Computed values

Compound & System & Theory & Remark & Result \\
\hline
amorphous In-Ga-Zn oxide (In:Ga:Zn = 3:1:1) & In atom (neighbours O at 2.11, 2.15, 2.29, 2.34 and 2.60 Å; H at 1.94 Å; nearest metal Ga at 3.38 Å; 1.94 Å from the defect) at an O vacancy holding two H (charge 0; as two H on metals; the missing O was bonded to 4 In; nearest metals In at 2.1 Å, In at 2.2 Å, In at 2.4 Å, In at 2.6 Å and In at 3.8 Å) & r²SCAN & such values missed their lab check, which had only other elements; a learned potential made the glass; the structure isn't a minimum in HSE06 & indium-115 quadrupolar coupling C_Q -249 MHz; asymmetry parameter η of the electric field gradient tensor 0.79 \\
amorphous In-Zn-O with In:Zn = 1:2 & In atom (bonded to 6 O; 2.87 Å from the defect) at interstitial H (charge +1; as a hydroxyl; nearest metals Zn at 2.3 Å, In at 2.7 Å, Zn at 2.8 Å, In at 2.9 Å and Zn at 3.0 Å) & r²SCAN & such values missed their lab check, which had only other elements; a learned potential made the glass; includes a lasting rearrangement of the glass & indium-115 quadrupolar coupling C_Q 164 MHz; asymmetry parameter η of the electric field gradient tensor 0.14 \\
non-crystalline In–Ga–Zn oxide with [In]:[Ga]:[Zn] = 10:1:1 & In atom (bonded to 6 O; 3.12 Å from the defect) at interstitial H (charge +1; as a hydroxyl; nearest metals In at 2.5 Å, In at 2.6 Å, In at 2.6 Å, In at 2.8 Å and In at 3.1 Å) & HSE06 on r2SCAN geometries & such values missed their lab check, which had only other elements; a learned potential made the glass; includes a lasting rearrangement of the glass; the sign means little, as η is near 1 & indium-115 quadrupolar coupling C_Q -176 MHz \\
non-crystalline In–Ga–Zn oxide with [In]:[Ga]:[Zn] = 4:1:1 & In atom (bonded to 5 O; to 4 O without the defect; 3.39 Å from the defect) at interstitial H (charge -1; as a hydroxyl; nearest metals In at 2.6 Å, In at 2.6 Å, In at 2.7 Å, Ga at 3.1 Å and In at 3.1 Å) & LAK on r2SCAN geometries & such values missed their lab check, which had only other elements; a learned potential made the glass; metals trap two of the electrons, and in HSE06 such forms are almost never as stable as charge +1; includes a lasting rearrangement of the glass & indium-115 quadrupolar coupling C_Q 209 MHz \\
non-crystalline In2O3 & In atom (bonded to 5 O at 2.03 to 2.17 Å), quenched structure 5, no defects & LAK on r2SCAN geometries & such values missed their lab check, which had only other elements; a learned potential made the glass & indium-115 quadrupolar coupling C_Q 147 MHz \\
amorphous In-Ga-O with In:Ga = 3:1 & In atom (bonded to 5 O at 2.02 to 2.24 Å), quenched structure 6, no defects & LAK on r2SCAN geometries & such values missed their lab check, which had only other elements; a learned potential made the glass & indium-115 quadrupolar coupling C_Q 303 MHz \\
amorphous In-Ga-Zn oxide (In:Ga:Zn = 3:2:1) & In atom (bonded to 5 O; 3.04 Å from the defect) at interstitial H (charge +1; as a hydroxyl; nearest metals In at 2.6 Å, In at 2.6 Å, Ga at 2.6 Å, Ga at 2.7 Å and In at 3.0 Å) & HSE06 on r2SCAN geometries & such values missed their lab check, which had only other elements; a learned potential made the glass & indium-115 quadrupolar coupling C_Q 244 MHz \\
amorphous In-Zn-O with In:Zn = 5:1 & In atom (bonded to 5 O; 3.87 Å from the defect) at an O vacancy (charge +2; the missing O was bonded to 3 In; nearest metals In at 1.9 Å, In at 2.1 Å, In at 3.0 Å, In at 3.6 Å and In at 3.7 Å) & HSE06 on r2SCAN geometries & such values missed their lab check, which had only other elements; a learned potential made the glass; includes a lasting rearrangement of the glass & indium-115 quadrupolar coupling C_Q -194 MHz \\
amorphous In-Ga-O with In:Ga = 1:2 & In atom (bonded to 5 O; 3.66 Å from the defect) at an O vacancy holding one H (charge -1; as H on metal; the missing O was bonded to 2 Ga; nearest metals Ga at 1.4 Å, Ga at 1.7 Å, Ga at 2.6 Å, In at 2.9 Å and In at 3.5 Å) & LAK on r2SCAN geometries & such values missed their lab check, which had only other elements; a learned potential made the glass; metals trap two of the electrons, and in HSE06 such forms are almost never as stable as charge +1 & indium-115 quadrupolar coupling C_Q -195 MHz \\
amorphous In-Ga-O with In:Ga = 2:1 & In atom (bonded to 6 O at 2.12 to 2.36 Å) (the lower in coupling of 2 such), quenched structure 3, no defects & r2SCAN with semicore states & such values missed their lab check, which had only other elements; a learned potential made the glass; the sign means little, as η is near 1 & indium-115 quadrupolar coupling C_Q -199 MHz \\
amorphous In-Zn-O with In:Zn = 2:1 & In atom (bonded to 5 O; 2.55 Å from the defect) at interstitial H (charge +1; as a hydroxyl; nearest metals Zn at 2.5 Å, In at 2.6 Å, In at 2.6 Å, Zn at 2.7 Å and In at 2.8 Å) & HSE06 on r2SCAN geometries & such values missed their lab check, which had only other elements; a learned potential made the glass & indium-115 quadrupolar coupling C_Q -154 MHz \\
non-crystalline In–Ga–Zn oxide with [In]:[Ga]:[Zn] = 2:3:1 & In atom (bonded to 5 O; 3.92 Å from the defect) at an O vacancy holding one H (charge -1; as H on metal; the missing O was bonded to 2 In, 1 Ga and 1 Zn; nearest metals In at 1.7 Å, Zn at 2.2 Å, Ga at 2.3 Å, In at 3.1 Å and Ga at 3.4 Å) & HSE06 on r2SCAN geometries & such values missed their lab check, which had only other elements; a learned potential made the glass; it may ionize in a larger cell; metals trap two of the electrons, and in HSE06 such forms are almost never as stable as charge +1 & indium-115 quadrupolar coupling C_Q 189 MHz \\
non-crystalline In–Ga–Zn oxide with [In]:[Ga]:[Zn] = 2:1:1 & In atom (bonded to 5 O; 3.92 Å from the defect) at an O vacancy holding one H (charge +1; as H on metal; the missing O was bonded to 1 In and 2 Ga; nearest metals Ga at 1.7 Å, Ga at 2.2 Å, In at 2.3 Å, In at 3.0 Å and Zn at 3.4 Å) & r²SCAN & such values missed their lab check, which had only other elements; a learned potential made the glass & indium-115 quadrupolar coupling C_Q -82 MHz; asymmetry parameter η of the electric field gradient tensor 0.47 \\
amorphous In-Ga-Zn oxide (In:Ga:Zn = 5:1:6) & In atom (bonded to 5 O; 3.82 Å from the defect) at an O vacancy with one H 3.7 Å away (charge -1; as H on metal; the missing O was bonded to 2 In and 2 Zn; the metals nearest to the vacant site are Zn at 1.8 Å, In at 2.0 Å, Zn at 2.3 Å, In at 2.7 Å and In at 3.4 Å) & HSE06 on r2SCAN geometries & such values missed their lab check, which had only other elements; a learned potential made the glass; it may ionize in a larger cell; metals trap two of the electrons, and in HSE06 such forms are almost never as stable as charge +1 & indium-115 quadrupolar coupling C_Q 221 MHz \\
amorphous In-Zn-O with In:Zn = 1:1 & In atom (bonded to 6 O; 3.47 Å from the defect) at interstitial H (charge -1; as a hydroxyl; nearest metals In at 2.6 Å, In at 2.7 Å, In at 3.2 Å, In at 3.2 Å and In at 3.4 Å) & LAK on r2SCAN geometries & such values missed their lab check, which had only other elements; a learned potential made the glass; it may ionize in a larger cell; metals trap two of the electrons, and in HSE06 such forms are almost never as stable as charge +1 & indium-115 quadrupolar coupling C_Q -172 MHz \\
a-InGaZnO4 cooled at a rate of 3 × 10¹² K/s & In atom (bonded to 5 O at 2.09 to 2.20 Å), quenched structure 6, no defects & r2SCAN with semicore states & such values missed their lab check, which had only other elements; a learned potential made the glass & indium-115 quadrupolar coupling C_Q 334 MHz \\